Crystal & Case & Functional & Remark & Result \\
\hline
Si$_2$N$_2$O (amorphous) & reaction Si-O + HF → Si-F + H-O of one molecule with one Si-O bond, at one 1.63 Å bond picked for a low transition state, with the attacked Si bonded to 3 O and 1 N, and the leaving O to 2 Si at an angle of 122° to the bond, before the molecule comes & r2SCAN+rVV10 & a learned potential made the glass & net Bader charge of the silicon atom under attack 3.19 e; Bader charge on the leaving O atom -1.63 e \\
borophosphosilicate glass with three B and two P to 14 Si (modelled as Si28B6P4O75) & reaction Si-O + HF → Si-F + H-O of one molecule with one Si-O bond, at one 1.61 Å bond picked for a low product, with the attacked Si bonded to 4 O, and the leaving O to 1 B and 1 Si at an angle of 130° to the bond, with the molecule beside it, before it reacts & r2SCAN+rVV10 & the glass is a bond-switching model & net Bader charge of the silicon atom under attack 3.25 e; Bader charge on the leaving O atom -1.62 e; Bader charge of the molecule-derived F -0.80 e; QTAIM charge of the transferred H atom 0.76 e \\
SiBCN (amorphous, 8 at% H, model formula Si$_{28}$B$_{24}$N$_{54}$C$_8$H$_{10}$) & reaction Si-N + H2 → Si-H + H-N of one molecule with one Si-N bond, at one 1.77 Å bond picked as typical, with the attacked Si bonded to 4 N, and the leaving N to 1 B and 2 Si at angles of 110° and 130° to the bond, in the product & r2SCAN+rVV10 & the glass is a bond-switching model; other bonds change too; the attacked bond doesn't fully break & net Bader charge of the silicon atom under attack 3.05 e; Bader charge on the leaving N atom -1.98 e; q$_{Bader}$(attacking H of the molecule) -0.74 e; QTAIM charge of the transferred H atom 0.44 e \\
hydrogenated amorphous silicon carbide (SiC:H) with 42% H (modelled as Si40C44H60) & reaction Si-Si + H2 → Si-H + H-Si of one molecule with one Si-Si bond, at one 2.4 Å bond picked for a low transition state, with the attacked Si bonded to 3 C and 1 Si, and the leaving Si to 3 C and 1 Si at angles of 96°, 101° and 118° to the bond, at the transition state & r2SCAN+rVV10 & the glass is a bond-switching model; other bonds change too; the highest of 2 saddles & net Bader charge of the silicon atom under attack 2.53 e; Bader charge on the leaving Si atom 2.56 e; q$_{Bader}$(attacking H of the molecule) -0.59 e; QTAIM charge of the transferred H atom -0.46 e \\
hydrogenated amorphous silicon carbonitride (SiCN:H) with 39% H (modelled as Si36N22C28H54) & reaction Si-N + HCl → Si-Cl + H-N of one molecule with one Si-N bond, at one 1.77 Å bond picked as typical, with the attacked Si bonded to 3 N and 1 C, and the leaving N to 3 Si at angles of 118° and 122° to the bond, with the molecule beside it, before it reacts & r2SCAN+rVV10 & the glass is a bond-switching model; the molecule is no longer intact at the start & net Bader charge of the silicon atom under attack 2.99 e; Bader charge on the leaving N atom -2.06 e; Bader charge of the molecule-derived Cl -0.78 e; QTAIM charge of the transferred H atom 0.48 e \\
amorphous SiO2 of ordinary density, built by bond switching & reaction Si-O + HF → Si-F + H-O of one molecule with one Si-O bond, at one 1.62 Å bond picked as typical, with the attacked Si bonded to 4 O, and the leaving O to 2 Si at an angle of 157° to the bond, at the transition state & r2SCAN+rVV10 & the glass is a bond-switching model & net Bader charge of the silicon atom under attack 3.28 e; Bader charge on the leaving O atom -1.57 e; Bader charge of the molecule-derived F -0.81 e; QTAIM charge of the transferred H atom 0.69 e \\
a-SiO$_2$ with OH:Si = 1:6 (Si$_{36}$O$_{75}$H$_6$ cell) & reaction Si-O + H2 → Si-H + H-O of one molecule with one Si-O bond, at one 1.63 Å bond picked for a low product, with the attacked Si bonded to 4 O, and the leaving O to 2 Si at an angle of 125° to the bond, in the product & r2SCAN+rVV10 & the glass is a bond-switching model & net Bader charge of the silicon atom under attack 3.12 e; Bader charge on the leaving O atom -1.46 e; q$_{Bader}$(attacking H of the molecule) -0.66 e; QTAIM charge of the transferred H atom 0.66 e \\
OSG network (SiCOH) of composition Si$_{27}$C$_{18}$O$_{45}$H$_{54}$ with 1.5 silicon atoms per CH3 group & reaction Si-CH3 + H2 → Si-H + CH4 of one molecule with one Si-CH3 bond, at one 1.84 Å bond picked for a low product, with the attacked Si bonded to 3 O and 1 C, and the leaving C to 3 H and 1 Si at angles of 107°, 112° and 113° to the bond, in the product & r2SCAN+rVV10 & the glass is a bond-switching model & net Bader charge of the silicon atom under attack 3.13 e; q$_{Bader}$(attacking H of the molecule) -0.67 e \\
fluorosilicate glass (SiOF) with 7% F (modelled as Si36F8O68) & reaction Si-F + HCl → Si-Cl + HF of one molecule with one Si-F bond, at one 1.57 Å bond picked as typical, with the attacked Si bonded to 1 F and 3 O, and the leaving F to 1 Si, with the molecule beside it, before it reacts & r2SCAN+rVV10 & the glass is a bond-switching model & net Bader charge of the silicon atom under attack 3.28 e; Bader charge on the leaving F atom -0.84 e; Bader charge of the molecule-derived Cl -0.32 e; QTAIM charge of the transferred H atom 0.34 e \\
hydrogenated amorphous silicon, with 10% H (modelled as H12Si108) & reaction Si-H + H2 → Si-H + H2 of one molecule with one Si-H bond, at one 1.5 Å bond picked for a low transition state, with the attacked Si bonded to 1 H and 3 Si, and the leaving H to 1 Si, at the transition state & r2SCAN+rVV10 & a learned potential made the glass; other bonds change too; the highest of 2 saddles; a higher saddle may lie on the way & net Bader charge of the silicon atom under attack -0.21 e; Bader charge on the leaving H atom -0.29 e; q$_{Bader}$(attacking H of the molecule) -0.61 e; QTAIM charge of the transferred H atom 0.13 e \\
Hf$_2$Si$_2$O$_5$N$_2$ (amorphous) & reaction Si-N + H2O → Si-OH + H-N of one molecule with one Si-N bond, at one 1.7 Å bond picked as typical, with the attacked Si bonded to 2 O and 2 N, and the leaving N to 3 Si at angles of 122° and 123° to the bond, with the molecule beside it, before it reacts & r2SCAN+rVV10 & a learned potential made the glass; other bonds change too & net Bader charge of the silicon atom under attack 3.18 e; Bader charge on the leaving N atom -2.33 e; Bader charge of the molecule-derived O -1.32 e; QTAIM charge of the transferred H atom 0.66 e \\
organosilicate glass (SiCOH) with CH3/Si = 1/3 (Si$_{30}$C$_{10}$O$_{55}$H$_{30}$ model) & reaction Si-O + HCl → Si-Cl + H-O of one molecule with one Si-O bond, post-reaction structure for a 1.62 Å scissile bond chosen as representative, where the attacked silicon had 4 O ligands and the leaving oxygen bound 2 Si at 137° to the bond & r2SCAN+rVV10 & the glass is a bond-switching model & net Bader charge of the silicon atom under attack 3.20 e; Bader charge on the leaving O atom -1.46 e; Bader charge of the molecule-derived Cl -0.76 e; QTAIM charge of the transferred H atom 0.64 e \\